B in place of one Mo atom 2.5 Å below the Mo(111) surface by RPBE on rescaled rev-vdW-DF2 geometries (remark: the same calculation in rev-vdW-DF2 missed its lab check on pure metals) => substitution energy (B taken from gaseous BH3 minus 3/2 H2, Mo returned to solid Mo) 0.22 eV, segregation energy (from the like site 5.2 Å deep, negative if this site is favored) -1.13 eV
Sn in place of one W atom in the top plane of the W(100) surface by rev-vdW-DF2 (remark: this method missed its lab check on pure metals) => substitution energy (Sn taken from solid α-Sn, W returned to solid W) -1.94 eV, segregation energy (from the like site 4.6 Å deep, negative if this site is favored) -4.08 eV